DFT results

Calculations on gaseous Zr(OMe)4(CO) (name: carbonyltetramethoxozirconium) with ωB97M-V without VV10//ωB97X-D3(BJ) (remark: not checked against measurements) yield an isotropic static electronic polarizability of 19.0 Å3.

Calculations on gaseous SeH(NMe2) (name: (dimethylamido)hydridoselenium) with ωB97M-V without VV10//ωB97X-D3(BJ) (remark: not checked against measurements) yield an isotropic static electronic polarizability of 9.64 Å3.

With ωB97M-V without VV10//ωB97X-D3(BJ), we obtain for gaseous BCl2(AsH3) (name: (arsine)dichloroboron) (remark: not checked against measurements) an isotropic static electronic polarizability of 12.7 Å3.

Calculations on gaseous ZnEtCl (name: chloro(ethyl)zinc) with ωB97M-V without VV10//ωB97X-D3(BJ) (remark: not checked against measurements) yield an isotropic static electronic polarizability of 9.68 Å3.

With ωB97M-V without VV10//ωB97X-D3(BJ), we obtain for gaseous SiF(OEt) (name: ethoxofluorosilicon) (remark: not checked against measurements) an isotropic static electronic polarizability of 8.65 Å3.

Calculations on gaseous Ti(OMe) (name: methoxotitanium) with ωB97M-V without VV10//ωB97X-D3(BJ) (remark: not checked against measurements; a ground state's spin is unsure) yield an isotropic static electronic polarizability of 17.5 Å3.

With ωB97M-V without VV10//ωB97X-D3(BJ), we obtain for gaseous SnF4(OMe2) (name: (dimethyl ether)tetrafluorotin) (remark: not checked against measurements) an isotropic static electronic polarizability of 9.64 Å3.

With ωB97M-V without VV10//ωB97X-D3(BJ), we obtain for gaseous TeCl(NH2) (name: amidochlorotellurium) (remark: not checked against measurements) an isotropic static electronic polarizability of 9.60 Å3.

With ωB97M-V without VV10//ωB97X-D3(BJ), we obtain for gaseous GaMe3(CO) (name: carbonyltrimethylgallium) (remark: not checked against measurements) an isotropic static electronic polarizability of 12.3 Å3.

Calculations on gaseous InEtCl2 (name: dichloro(ethyl)indium) with ωB97M-V without VV10//ωB97X-D3(BJ) (remark: not checked against measurements) yield an isotropic static electronic polarizability of 13.4 Å3.

Calculations on gaseous CoH (name: cobalt monohydride) with ωB97M-V without VV10//ωB97X-D3(BJ) (remark: not checked against measurements) yield an isotropic static electronic polarizability of 6.48 Å3.

With ωB97M-V without VV10//ωB97X-D3(BJ), we obtain for gaseous PH2(OiPr) (name: isopropoxyphosphine) (remark: not checked against measurements) an isotropic static electronic polarizability of 10.4 Å3.

With ωB97M-V without VV10//ωB97X-D3(BJ), we obtain for gaseous In(allyl)2 (name: bis(allyl)indium) (remark: not checked against measurements) an isotropic static electronic polarizability of 20.6 Å3.

With ωB97M-V without VV10//ωB97X-D3(BJ), we obtain for gaseous Ni(C2H4)(CO)2 (name: dicarbonyl(ethylene)nickel) (remark: not checked against measurements) an isotropic static electronic polarizability of 12.2 Å3.

With ωB97M-V without VV10//ωB97X-D3(BJ), we obtain for gaseous AlH(tBu) (name: (tert-butyl)hydridoaluminium) (remark: not checked against measurements) an isotropic static electronic polarizability of 14.1 Å3.

With ωB97M-V without VV10//ωB97X-D3(BJ), we obtain for gaseous HfF2Cl2 (name: dichlorodifluorohafnium) (remark: not checked against measurements) an isotropic static electronic polarizability of 9.46 Å3.

Calculations on gaseous Si(OH)2(OEt)2 (name: diethoxydihydroxysilane) with ωB97M-V without VV10//ωB97X-D3(BJ) (remark: not checked against measurements) yield an isotropic static electronic polarizability of 13.1 Å3.

Calculations on gaseous GaBr2I (name: dibromoiodogallium) with ωB97M-V without VV10//ωB97X-D3(BJ) (remark: not checked against measurements) yield an isotropic static electronic polarizability of 15.9 Å3.

With ωB97M-V without VV10//ωB97X-D3(BJ), we obtain for gaseous TiCp(NH2) (name: amido(cyclopentadienyl)titanium) (remark: not checked against measurements) an isotropic static electronic polarizability of 15.2 Å3.

With ωB97M-V without VV10//ωB97X-D3(BJ), we obtain for gaseous TeMe(NCO) (name: (isocyanato)(methyl)tellurium) (remark: not checked against measurements) an isotropic static electronic polarizability of 11.3 Å3.

Calculations on gaseous SF4Cl (name: chlorotetrafluorosulfur) with ωB97M-V without VV10//ωB97X-D3(BJ) (remark: not checked against measurements) yield an isotropic static electronic polarizability of 7.11 Å3.

With ωB97M-V without VV10//ωB97X-D3(BJ), we obtain for gaseous Hf(OEt)2 (name: diethoxohafnium) (remark: not checked against measurements) an isotropic static electronic polarizability of 20.1 Å3.

Calculations on gaseous B(NH2) (name: amidoboron) with ωB97M-V without VV10//ωB97X-D3(BJ) (remark: not checked against measurements) yield an isotropic static electronic polarizability of 4.76 Å3.

Calculations on gaseous GaMe(OH) (name: hydroxo(methyl)gallium) with ωB97M-V without VV10//ωB97X-D3(BJ) (remark: not checked against measurements) yield an isotropic static electronic polarizability of 8.19 Å3.

Calculations on gaseous WOF4(AsH3) (name: (arsine)tetrafluorooxotungsten) with ωB97M-V without VV10//ωB97X-D3(BJ) (remark: not checked against measurements) yield an isotropic static electronic polarizability of 11.5 Å3.

Calculations on gaseous GeMe2(OMe)2 (name: dimethoxydimethylgermane) with ωB97M-V without VV10//ωB97X-D3(BJ) (remark: not checked against measurements) yield an isotropic static electronic polarizability of 13.1 Å3.

With ωB97M-V without VV10//ωB97X-D3(BJ), we obtain for gaseous AsFBr2 (name: dibromofluoroarsine) (remark: not checked against measurements) an isotropic static electronic polarizability of 11.3 Å3.

With ωB97M-V without VV10//ωB97X-D3(BJ), we obtain for gaseous MoBr4 (name: molybdenum tetrabromide) (remark: not checked against measurements) an isotropic static electronic polarizability of 20.2 Å3.

Calculations on gaseous Si(allyl)H3 (name: (allyl)silane) with ωB97M-V without VV10//ωB97X-D3(BJ) (remark: not checked against measurements) yield an isotropic static electronic polarizability of 10.1 Å3.

Calculations on gaseous Zn(OtBu) (name: (tert-butoxo)zinc) with ωB97M-V without VV10//ωB97X-D3(BJ) (remark: not checked against measurements) yield an isotropic static electronic polarizability of 13.5 Å3.

With ωB97M-V without VV10//ωB97X-D3(BJ), we obtain for gaseous AsH2 (name: arsenic dihydride) (remark: not checked against measurements) an isotropic static electronic polarizability of 5.17 Å3.

Calculations on gaseous CHI2 (name: diiodomethyl radical) with ωB97M-V without VV10//ωB97X-D3(BJ) (remark: not checked against measurements) yield an isotropic static electronic polarizability of 12.3 Å3.